Calculated properties

Calculations on SnIr2Mn (Fm-3m) (on the lattice of MnIr2Ga) with AM05 yield a DOS near EF (about ±0.2 eV) of 0.616 states/eV per atom, an average vF of 3.169 10⁵ m/s, a near-EF spin polarization of -16.27 % and a maximum local spin moment of 3.526 μ_B. Calculations on bromoform (CHBr3) (P6_3) (at 1.5 GPa) with HSE06+D3 yield a frequency of the lowest Γ-point optical mode (negative values denote imaginary frequencies) of 36.16 1/cm. Calculations on Al3NiCuPt3 (I4mm) (-2% biaxial strain in the (100) plane) with PBEsol yield a cell volume per atom of 14 Å³/atom. With HSE06, we obtain for Ga2AlIn2P4As (Cm) (+1.2% uniaxial strain along [100]) a cell volume per atom of 23 Å³/atom. With PET-OMat-S (machine-learned potential), we obtain for SrV2O4 (Cmcm) (on the lattice of CaV2O4) (remark: doubtful: it relaxed to a cell whose proportions differ from the given one's by over 8%) a Voigt–Reuss–Hill shear modulus of 71.60 GPa, an isotropic Young's modulus in the Voigt–Reuss–Hill (VRH) scheme of 191.3 GPa, a Voigt-Reuss-Hill Poisson ratio ν_VRH of 0.336, a speed of sound (longitudinal, polycrystalline) of 7.335 km s⁻¹, a shear sound speed (polycrystalline) of 3.646 km s⁻¹ and a Debye temperature (elastic) of 545.0 K. Calculations on Nb2TiSi3Ge3 (C2) with SOGGA11 yield a cell volume per atom of 16 Å³/atom. Calculations on Re4NbTa2 (C2/m) with PBEsol yield an enthalpy of formation of -0.2 eV atom⁻¹. Calculations on ZrCaSiGeO7 (P1) (-2.4% biaxial strain in the (001) plane) with PBEsol yield a cell volume per atom of 13 Å³/atom.